Simulation summary

At the r2SCAN level, an O vacancy holding one H in amorphous In-Ga-Zn oxide (In:Ga:Zn = 3:1:1) (charge 0, with H bonded to Ga at 1.58 Å, In at 2.23 Å, and 2.29 Å from the nearest O) (remark: a learned potential made the glass) shows a net Bader charge of H of -0.39 e.
According to r2SCAN ΔSCF on r2SCAN+rVV10 geometries, a C atom (bonded to H and 2 C, and to W of the surface; C-C 1.45 to 1.46 Å, C-surface W 2.19 Å; one of 2 alike) of intact adsorbed pyridine on bare W(110) (coverage 0.88 per nm²) (remark: its lab check passed, but had no case like this) has a C 1s core-level binding energy relative to E$_{F}$ (calibrated against one experimental peak) of 283.95 eV.
At the HSE06 level, the point defect Ni$_\text{C}$ in cubic diamond (C) (net spin 2 μB at charge 0 and 3 μB at charge -1) (remark: the spin is unsure; such values missed their lab check) shows a free-to-bound emission linewidth at 0 K (electron capture in charge state 0) of 0.24 eV and an emission linewidth at 0 K for hole capture by the -1 charge state of 0.22 eV.
According to HSE06 on r2SCAN geometries, an O atom (neighbours Ga at 1.86 Å (which has 5 O), Ga at 1.88 Å (4 O), In at 2.31 Å (4 O), In at 2.42 Å (6 O); 3.77 Å from the defect) at an O vacancy (charge 0; the missing O was bonded to 3 In and 1 Zn; nearest metals In at 1.7 Å, Zn at 1.7 Å, In at 2.3 Å, In at 2.6 Å and Ga at 3.6 Å) in a-InGaZnO$_{4}$ (remark: such values missed their lab check; a learned potential made the glass) has a C_Q (e²qQ/h) of ¹⁷O of -1.60 MHz and an asymmetry parameter of the nuclear quadrupole interaction of 0.74.
At the DD-r2SCAN level, the point defect Sb$_\text{N}$ in beta-Si$_{3}$N$_{4}$ (on the N site with 3 Si neighbours at a mean 1.74 Å, net spin 0 μB at charge 0 and 1 μB at charge -1) (remark: it has rearranged away from the named sites; one charge is never the lowest (negative U)) shows an E(-/0) - E$_{VBM}$ of 5.49 eV and an E$_{CBM}$ - E(-/0) of 1.47 eV.
According to r2SCAN+rVV10//rev-vdW-DF2, SiClI$_{2}$ adspecies on the Si termination of NbSi$_{2}$(10$\bar{1}$2) (remark: the same calculation in rev-vdW-DF2 missed its lab check) has a formation energy ΔE$_{f}$ with respect to gaseous HCl, SiH$_{4}$, HI and H$_{2}$ of -3.53 eV.
At the binary-encounter-Bethe (BEB) theory on Hartree-Fock orbitals with an ωB97M-V threshold level, gaseous TaCl3(NH2) (name: amidotrichlorotantalum) (remark: not checked against measurements; Hartree-Fock's electronic state may differ from DFT's) shows a total cross section for ionization by electron impact at 8 eV of 0.0904 Å², a total cross section for ionization by electron impact at 10 eV of 0.330 Å², a total cross section for ionization by electron impact at 12 eV of 0.561 Å², a total cross section for ionization by electron impact at 15 eV of 1.98 Å², a total cross section for ionization by electron impact at 20 eV of 5.82 Å² and a total cross section for ionization by electron impact at 30 eV of 10.8 Å².
At the optB88-vdW//rev-vdW-DF2 level, the reaction MoCp(NO)* → Mo(Cp)* + NO* on Mo(110) (remark: this method puts whole depositions too far uphill) shows a reaction energy for separately adsorbed reactants and products of 0.25 eV.
At the PBEsol level, a random distribution of interstitial oxygen in Al$_{3}$Ti in I4/mmm (D022 structure, 3.1 per 100 lattice sites) shows an electronic density of states at the Fermi energy, N(E$_{F}$) of 0.45 states/(eV atom).
According to ωB97M-V//ωB97X-D3(BJ), the gas-phase DEA reaction SiF$_{2}$I + e⁻ → SiF$_{2}$⁻ + I (remark: not checked against measurements) has a thermochemical threshold at 0 K of 0.72 eV.
At the r2SCAN on r2SCAN+rVV10 geometries level, a free-standing (110) film of 6 cation layers cut from tetragonal (P42/nmc) HfO2 (indexed on a 3.6 × 3.6 × 5.2 Å cell, bare, held to its symmetry) (remark: not checked against measurements) shows a polymorph energy of the bulk from which the slab was cut, measured from the monoclinic (P21/c) bulk of 147.5 meV per cation.
According to HSE06, oxygen vacancy defect in an amorphous Al$_{2}$O$_{3}$ capacitor with top and bottom Pt(111) electrodes (2.3 Å from the electrode's outer plane at interface 1, at a site bonded to 2 Al + 1 Pt, 9.9×10¹³ per cm²) (remark: one site in one model; only metastable here; run without spin; only its sign was checked against measurements) has a Δφ$_{bn}$ (positive if EWF rises) of -0.25 eV.